First-principles data

SrInAlTe4 in #125 | HSE06+SOC | intrinsic conductivity per unit relaxation time (σ/τ) at T = 600 K: 2.7e-05 ×10¹⁸ per Ω m s
Au2HfAl in P63/mmc | DFT-r2SCAN | EFG Vzz (Au): 1.16 ×10²¹ V/m² | asymmetry parameter of the electric field gradient at Au: 0.00 | Au NQCC (absolute value): 15.4 MHz | highest ν_NQR(Au): 7.70 MHz | EFG Vzz (Hf): -11.2 ×10²¹ V/m²